Simulation summary

When aqueous-phase hydrolytic Si–Br bond scission facilitated by HF in the SiH2(SiH3)–Br cluster representing a halogen-etched Si surface (with 3 extra explicit water molecules and 1 M etchant, via a direct route with no adduct, other than the lowest route identified) is calculated with ωB97M-V/SMD//B3LYP-D4 (remark: this method missed its lab check; rough, as a constrained structure stands in for a saddle), the ΔG‡ at 25 °C (maximum rise in G from the reactants or any prior minimum) is 32.6 kJ mol⁻¹.

We ran r²SCAN-D4/SMD//B3LYP-D4 on the aqueous cleavage of the Si-O bond of Si(OSiH3)(OH)2-OSiH3 (a cluster model of SiO2) by F⁻ (1 further explicit water, etchant at 1 mol/L, associative path) (remark: this method missed its lab check; with so few waters the barrier may be far off) and found that its ΔG‡ at 25 °C (maximum rise in G from the reactants or any prior minimum) is 46.4 kJ mol⁻¹ and its log10 of the Eyring rate constant per bond (s⁻¹) at 25 °C and 1 M etchant is 4.7.

We ran PBE0-D3(BJ)/SMD//B3LYP-D4 on the HF-induced Si-Si cleavage of the SiGe model cluster SiF3-Si(SiH3)(GeH3)2 in water (3 additional explicit H₂O, etchant at 1 mol L⁻¹, associative reaction path) (remark: this method missed its lab check; B3LYP-D4 and ωB97M-V disagree, so the saddle may be misplaced; a lower path may exist) and found that its ΔG‡ at 25 °C (maximum rise in G from the reactants or any prior minimum) is 86.3 kJ mol⁻¹ and its log10 of the Eyring rate constant per bond (s⁻¹) at 25 °C and 1 M etchant is -2.3.

When the Sn–N bond-breaking step in wet etching of surface-oxidized tin nitride by aqueous HF with H3O⁺ (SnF3-NHSn(OH)3 cluster) (via initial addition of the incoming ligand to the metal, 1 M etchant as a preformed complex, 3 added explicit waters) is calculated with ωB97M-V/SMD//B3LYP-D4 (remark: this method missed its lab check; the metal has fewer neighbors than in many solids, so may react far more easily than its film; the metal may hold too few waters; ωB97M-V's barriers on metals are below measured ones; forms with a further bridge, which can be much lower, were left out), the ΔG‡ at 25 °C (maximum rise in G from the reactants or any prior minimum) is 88.1 kJ mol⁻¹ and the per-bond log10 TST rate (rate in s⁻¹) for 1 M preassociated etchant at T = 25 °C is -2.6.

When acid hydrolysis of the Al–Sb bond in the AlSb cluster model AlCl2(H2O)-SbH2 by aqueous H3O⁺ (1 M etchant, +3 explicit H2O, hydrolytic cleavage) is calculated with r²SCAN-D4/SMD//B3LYP-D4 (remark: this method missed its lab check; the metal has fewer neighbors than in many solids, so may react far more easily than its film; the metal may hold too few waters; ωB97M-V's barriers on metals are below measured ones), the ΔG‡ at 25 °C (maximum rise in G from the reactants or any prior minimum) is 35.2 kJ mol⁻¹ and the log10 of the Eyring rate constant per bond (s⁻¹) at 25 °C and 1 M etchant is 6.6.

We ran r²SCAN-D4/SMD//B3LYP-D4 on the aqueous cleavage of the Si-C bond of Si(OH)2-CH2 in the ring Si(OH)2CH2(SiH2CH2)2 (a cluster model of SiC or SiCO) by HF (3 additional explicit H₂O, etchant at 1 mol L⁻¹, associative reaction path) (remark: this method missed its lab check; a lower path may exist) and found that its ΔG‡ at 25 °C (maximum rise in G from the reactants or any prior minimum) is 156.9 kJ mol⁻¹ and its log10 of the Eyring rate constant per bond (s⁻¹) at 25 °C and 1 M etchant is -14.7.

We ran PBE0-D3(BJ)/SMD//B3LYP-D4 on acid hydrolysis of the Si-O bond of Si(CH2OH)(OH)2-OSiH3 by H3O⁺ in water (cluster model of a low-k film or silane monolayer) (3 additional explicit H₂O, etchant at 1 mol L⁻¹, associative reaction path) (remark: this method missed its lab check; probably too high, as the hydronium must stay beside the bond) and found that its ΔG‡ at 25 °C (maximum rise in G from the reactants or any prior minimum) is 81.2 kJ mol⁻¹ and its log10 of the Eyring rate constant per bond (s⁻¹) at 25 °C and 1 M etchant is -1.4.

When the oxidation of the Si-Si bond in the SiGeSn cluster model Si(SiH3)(SnH3)(OH)-SiH3 by aqueous H2O2 (stepwise oxidation mechanism, 3 additional explicit waters, etchant concentration 1 mol/L) is calculated with r²SCAN-D4/SMD//B3LYP-D4 (remark: this method missed its lab check), the ΔG‡ at 25 °C (maximum rise in G from the reactants or any prior minimum) is 58.4 kJ mol⁻¹ and the log10 of the Eyring rate constant per bond (s⁻¹) at 25 °C and 1 M etchant is 2.6.

When the aqueous cleavage of the Si-H bond in Si(SiH3)2(OH)-H (Si cluster model) by HF with H3O⁺ (explicit solvation by 3 extra waters, 1 molar etchant in preassociated form, associative channel) is calculated with ωB97M-V/SMD//B3LYP-D4 (remark: this method missed its lab check), the ΔG‡ at 25 °C (maximum rise in G from the reactants or any prior minimum) is 67.3 kJ mol⁻¹ and the per-bond log10 TST rate (rate in s⁻¹) for 1 M preassociated etchant at T = 25 °C is 1.0.

When the aqueous cleavage of the Si-N bond of Si(NHSiH3)2F-NHSiH3 (a cluster model of silicon nitride) by water (helped by H2SO4) (3 further explicit waters, etchant at 1 mol/L, its parts already together, associative path) is calculated with ωB97M-V/C-PCM//B3LYP-D4 (remark: this method missed its lab check; another of the molecules may react from a side branch more easily; ωB97M-V's Si-N barriers are far below those from measured etch rates), the activation free energy at 25 °C (largest rise from the reactants or any earlier minimum, on or off the pathway) is 59.4 kJ mol⁻¹ and the per-bond log10 TST rate (rate in s⁻¹) for 1 M preassociated etchant at T = 25 °C is 2.4.

We ran PBE0-D3(BJ)/SMD//B3LYP-D4 on the aqueous-phase H2SO5 oxidation of the SiH(OH)2-SiH3 cluster model of Si at its Si-Si bond (3 additional explicit waters, 1 M preassociated etchant, alternative (not the lowest) path, multistep oxidation) (remark: this method missed its lab check) and found that its ΔG‡ at 25 °C (maximum rise in G from the reactants or any prior minimum) is 65.2 kJ mol⁻¹.

We ran r²SCAN-D4/SMD//B3LYP-D4 on the reaction of HF with Ti(OH)3–OTi(OH)3 (model compound for TiO2) that cleaves the Ti–O linkage in aqueous solution (no further explicit waters, etchant at 1 mol/L, an alternative to the lowest path found, a path on which the metal first binds the new group) (remark: this method missed its lab check; the metal has fewer neighbors than in many solids, so may react far more easily than its film; the metal may hold too few waters; ωB97M-V's barriers on metals are below measured ones; forms with a further bridge, which can be much lower, were left out) and found that its ΔG‡ at 25 °C (maximum rise in G from the reactants or any prior minimum) is 72.1 kJ mol⁻¹.

When Si-Si bond breaking in SiHF-Si by F⁻/NH4⁺ in water, edge site, ten-atom Si cage with H termination, (100)-face cluster model (associative mechanism, not the lowest pathway located, 3 additional explicit waters, preformed etchant complex at 1 mol/L) is calculated with ωB97M-V/C-PCM//B3LYP-D4 (remark: this method missed its lab check; rough, as a constrained structure stands in for a saddle), the ΔG‡ at 25 °C (maximum rise in G from the reactants or any prior minimum) is 60.2 kJ mol⁻¹.

When Si–C bond cleavage in the low-k organosilicate cluster model Si(OH)F2–CH3 by OH⁻ with N(CH3)4⁺ in aqueous solution (explicit solvation by 3 extra waters, 1 molar etchant in preassociated form, associative channel) is calculated with ωB97M-V/SMD//B3LYP-D4 (remark: this method missed its lab check), the ΔG‡ at 25 °C (maximum rise in G from the reactants or any prior minimum) is 140.6 kJ mol⁻¹ and the per-bond log10 TST rate (rate in s⁻¹) for 1 M preassociated etchant at T = 25 °C is -11.8.

We ran LC-ωPBE-D3(BJ)/SMD//B3LYP-D4 on the wet-chemical oxidation of the Ge-Ge bond in a GeH(OH)2-GeH3 cluster representing germanium by aqueous ClO⁻ (stepwise oxidation mechanism, 3 additional explicit waters, etchant concentration 1 mol/L) (remark: this method missed its lab check; only the oxidant's O transfer was searched, and its Cl transfer may be much faster; ωB97M-V's barriers for Ge and SiGe are far above those from measured etch rates) and found that its ΔG‡ at 25 °C (maximum rise in G from the reactants or any prior minimum) is 117.4 kJ mol⁻¹ and its log10 of the Eyring rate constant per bond (s⁻¹) at 25 °C and 1 M etchant is -7.8.

We ran ωB97M-V/SMD//B3LYP-D4 on nucleophilic cleavage of the Si–O bond in Si(OH)3-OH by aqueous F⁻ (4 additional explicit H₂O, etchant at 1 mol L⁻¹, associative reaction path) (remark: this method missed its lab check) and found that its ΔG‡ at 25 °C (maximum rise in G from the reactants or any prior minimum) is 70.9 kJ mol⁻¹, its log10 of the Eyring rate constant per bond (s⁻¹) at 25 °C and 1 M etchant is 0.4 and its decimal logarithm of the second-order Eyring rate coefficient per bond in dm³ mol⁻¹ s⁻¹ at 25 °C and infinite dilution is 0.4.